Computed values

formula; space group; case; method; DOS within ~0.4 eV of EF [states/eV per atom]
LaTi2O6; I-42m; strontium on the lanthanum site (SrLa), substituted fraction x = 1/4; LAK; 0.475